Calculated properties

Calculations on CuIn2PtO6 (space group R3) (on the lattice of CuBi2PtO6) with r2SCAN-L yield a net spin moment of 0.1 μ_B/atom.
With HSE06, we obtain for ThSe2 (space group P4/nmm) (remark: doubtful) a theoretical direct band gap of 0.786 eV.
With PET-OMat-S (machine-learned potential), we obtain for SrNiGe3 (space group I4mm) a lowest zone-center optical phonon frequency (negative if imaginary) of 98.28 cm⁻¹.
Calculations on Fe2Rh3Ge (space group P-3m1) with PBEsol (remark: doubtful: two programs disagree under PBEsol) yield a spectral reflectance at 589 nm of 55.19 %, an optical constant n at 589 nm of 3.231, an extinction coefficient κ (λ = 589 nm) of 3.308 and an extinction coefficient κ (λ = 193 nm) of 1.801.